Calculated properties

1. α-cristobalite SiO2(101) slab terminated with NH2 at 4.9 groups/nm², RuO4 adsorbed, 1.63 nm² cell: r²SCAN+rVV10 (remark: not checked against measurements; the slab has a lower form; the surface is metastable, as it has a lower form) energy of molecular adsorption, with negative values meaning bound -0.50 eV
2. amorphous Si3N4, surface groups: 4.3 NH2/nm² + 4.3 NH/nm², bis(ethylcyclopentadienyl)ruthenium adsorbed on a full inhibitor layer of pivalic acid (bound by tBuCOOH + NH2* → C5H9O2* + NH3; 3.4 per nm²), less one molecule per cell,, 1.16 nm² cell: ωB97M-V//r²SCAN+rVV10 (remark: not checked against measurements; one patch of a glass that a learned potential made; the slab has a lower form) energy of molecular adsorption, with negative values meaning bound -1.02 eV
3. clean Ru(0001), HfCl4 adsorbed on a full inhibitor layer of butanoic acid (bound by nPrCOOH → C4H7O2* + ½ H2; 6.3 per nm²), less one molecule per cell,, 1.57 nm² cell: rev-vdW-DF2//r²SCAN+rVV10 (remark: not checked against measurements) energy of molecular adsorption, with negative values meaning bound -0.30 eV
4. clean TiN (100) facet, bis(ethylcyclopentadienyl)ruthenium adsorbed on a full inhibitor layer of dichlorodimethylsilane (bound by SiMe2Cl2 → SiC2H6Cl* + Cl*; 1.7 per nm²), less one molecule per cell,, 1.78 nm² cell: rev-vdW-DF2//r²SCAN+rVV10 (remark: not checked against measurements) energy of molecular adsorption, with negative values meaning bound -1.20 eV
5. clean W(110), bis(cyclopentadienyl)dimethylhafnium adsorbed on a full inhibitor layer of bis(dimethylamino)dimethylsilane (bound by SiMe2(NMe2)2 → SiC4H12N* + C2H6N*; 1.3 per nm²), less one molecule per cell,, 1.48 nm² cell: r²SCAN+rVV10 (remark: not checked against measurements) energy of molecular adsorption, with negative values meaning bound -1.92 eV